formula, symmetry, system, functional, average DOS within approximately ±0.4 eV of the Fermi level [states/eV per atom]
La₂AgCu₄Ge₃ (lanthanum silver copper germanide), P4̄m2, -, r2SCAN+SOC, 0.393
Si2CGe, Pmc21, "neutral Si vacancy (site 4 of 4), 32-atom cell", WC, 0.205